Simulation summary

Calculations on an N atom (in C2H8NSi; bonded to 2 C and Si, and to Mo of the surface) of reacted SiH3(NMe2) (split into C2H8NSi (on Mo and O) and H (on Mo)) on Mo(110), with half a layer of O in threefold hollows (2×1) (coverage 0.89 per nm²) with r2SCAN ΔSCF on r2SCAN+rVV10 geometries (remark: not checked against measurements; other products may be lower) yield a core-level N 1s binding-energy shift (relative to N bonded to 2 C and Si in gaseous SiH3(NMe2), after adding the adsorbate-free surface's work function) of -0.01 eV, an initial-state part of the N 1s shift (relative to N bonded to 2 C and Si in gaseous SiH3(NMe2), after adding the adsorbate-free surface's work function) of 2.43 eV and a final-state (screening) part of the N 1s shift (relative to N bonded to 2 C and Si in gaseous SiH3(NMe2), after adding the adsorbate-free surface's work function) of -2.44 eV.
With PBEsol ΔSCF on r2SCAN+rVV10 geometries, we obtain for an N atom (bonded to 2 C, and to Si of the surface) of intact adsorbed pyridine on amorphous SiO2 with 4.1 F per nm² (coverage 0.69 per nm²) (remark: not checked against measurements; one small patch, and a learned potential made the glass; the surface is metastable, as it has a lower form) a core-level N 1s binding-energy shift (relative to N bonded to 2 C in gaseous pyridine) of 1.59 eV.
Calculations on a C–N defect pair (C_Al–N_O) in alpha-Al₂O₃ (R-3c) (charge 0, atom: N with 1 C at 1.29 Å and 3 Al at 1.94 to 2.14 Å, part of the defect) with HSE06 ΔSCF on r2SCAN geometries (remark: such values missed their lab check) yield a core-level N 1s binding-energy shift (relative to N on O's site at charge -1) of 3.40 eV.
Calculations on an N atom (bonded to 5 Ti at 2.06 to 2.15 Å; 2.4 Å from the defect's centre; in the electrode's outer plane against the amorphous HfO2) at Al on Hf's site (2.4 Å into the amorphous HfO2 from the electrode's outer plane) in a stack of a-HfO₂/a-SiO₂ between TiN(001) electrodes with 1.7 extra O atoms per nm² with LAK ΔSCF on r2SCAN geometries (remark: atoms' shifts narrowly missed their lab check; one small model of the interface; includes a wider rearrangement of the stack) yield a core-level N 1s binding-energy shift (relative to the same atom without the defect) of -0.13 eV.